Simulation summary

formula, system, functional, remark, energy relative to the polar orthorhombic Pca2_1 film [meV per formula unit]
"P42/nmc tetragonal HfO2, Mg on 6.25% of cation sites, compensating O vacancies on 3.12% of O sites", "lattice-matched to the polar phase's (111) plane under 0% biaxial strain, own minimum-energy orientation, cation disorder from a single Hf30Mg2O62 SQS", DFT (r2SCAN), "the same calculation in r2SCAN+rVV10 missed its lab check; the tetragonal cell is distorted, and is tetragonal only on average", 21.7
polar orthorhombic (Pca21) HfO2 with Y on 6.25% of the cation sites and compensating vacancies on 1.56% of the O sites, "clamped to the polar phase's (001) plane at +1% biaxial strain, in its own lowest orientation, one quasi-random Hf30Y2O63 cell", r2SCAN+rVV10, not checked against measurements, -5.9
"antipolar Pbca phase of ZrO2 with Al and Ta substituted on 6.25% and 6.25% of the cation sites, respectively", "lattice-matched to the polar phase's (001) plane under -2% biaxial strain, own minimum-energy orientation, cation disorder from a single Zr28Al2Ta2O64 SQS", DFT-PBEsol, not checked against measurements, -9.0
antipolar Pbca phase of Hf0.5Zr0.5O2 with Mg substituted on 3.12% of the cation sites and 1.56% of the O sites vacant for charge compensation, "lattice-matched to the polar phase's (001) plane under +1% biaxial strain, own minimum-energy orientation, cation disorder from a single Zr16Hf15MgO63 SQS", DFT-PBEsol, not checked against measurements, -14.9
antipolar Pbca phase of ZrO2 with 6.25% Sn substitution on the cation sublattice, "lattice-matched to the polar phase's (111) plane under +2% biaxial strain, own minimum-energy orientation, cation disorder from a single Zr30Sn2O64 SQS", DFT-PBEsol, not checked against measurements, 7.3
monoclinic P21/c ZrO2 doped with 12.5% Ti on the cation sites, "lattice-matched to the polar phase's (111) plane under 0% biaxial strain, own minimum-energy orientation, cation disorder from a single Zr28Ti4O64 SQS", HSE06 on r2SCAN+rVV10 geometries, not checked against measurements; the monoclinic phase is strongly distorted, -10.9
monoclinic P21/c Hf0.5Zr0.5O2 doped with 12.5% Ti on the cation sites, "lattice-matched to the polar phase's (111) plane under 0% biaxial strain, own minimum-energy orientation, cation disorder from a single Hf14Zr14Ti4O64 SQS", DFT-PBEsol, not checked against measurements; the monoclinic phase is strongly distorted, 15.4
"P42/nmc tetragonal HfO2, Sc on 12.5% of cation sites, compensating O vacancies on 3.12% of O sites", "lattice-matched to the polar phase's (001) plane under 0% biaxial strain, own minimum-energy orientation, cation disorder from a single Hf28Sc4O62 SQS", HSE06 on r2SCAN+rVV10 geometries, "the same calculation in r2SCAN+rVV10 missed its lab check; the tetragonal cell is distorted, and is tetragonal only on average", 12.3
antipolar Pbca phase of Hf0.5Zr0.5O2 with Y substituted on 12.5% of the cation sites and 3.12% of the O sites vacant for charge compensation, "lattice-matched to the polar phase's (001) plane under +2% biaxial strain, own minimum-energy orientation, cation disorder from a single Hf14Zr14Y4O62 SQS", r2SCAN+rVV10, not checked against measurements, -17.6
antipolar orthorhombic Pbca ZrO2, "-2% biaxial strain relative to the polar phase's (011) plane, lowest-energy orientation for this phase", DFT (LDA), not checked against measurements, -15.6
"ZrO2, orthorhombic Pbca, antipolar, V_O site fraction 1.56%, uncompensated", "pseudomorphic to the polar phase's (001) plane biaxially strained by +2%, adopting its own minimum-energy orientation, Zr32O63 cell", DFT (r2SCAN), not checked against measurements, -12.8
tetragonal (P42/nmc) HfO2 with Sc on 6.25% of the cation sites and compensating vacancies on 1.56% of the O sites, "clamped to the polar phase's (111) plane at +3% biaxial strain, in its own lowest orientation, one quasi-random Hf30Sc2O63 cell", HSE06 on r2SCAN+rVV10 geometries, "the same calculation in r2SCAN+rVV10 missed its lab check; the tetragonal cell is distorted, and is tetragonal only on average", 5.6